Computed values

| Compound | Space group | Theory | ΔE_f [eV per atom] |
|---|---|---|---|
| In₉Rh₄Y₁₁ | Cmmm, no. 65 | r2SCAN | -0.78 |
| MnCrSb2O8 | Cmmm | r2SCAN+U | -1.90 |
| Li6NI2Br | I4/m | r2SCAN | -1.09 |
| Pu2NI3 | C2/m | r2SCAN+rVV10 | -1.51 |
| Pr₅Sn₃ | P6₃/mcm, no. 193 | r2SCAN | -0.81 |
| ordered CaPd₂Ge₁.₅Si₀.₅ | P4̄m2, no. 115 | r2SCAN | -0.70 |
| Ge₅Sr | Imma, no. 74 | r2SCAN | -0.12 |
| B₂InMnO₆ | P1̄, no. 2 | r2SCAN+U | -2.35 |
| BaCa₂Y | P4/mmm, no. 123 | r2SCAN | 0.12 |
| Cr₂O₁₆P₅ | P2/c, no. 13 | r2SCAN+U | -2.38 |
| AgCaIn₅ | P4/mmm, no. 123 | r2SCAN | -0.26 |
| In₁₂Mg₆Sn | R3̄m, no. 166 | r2SCAN | -0.01 |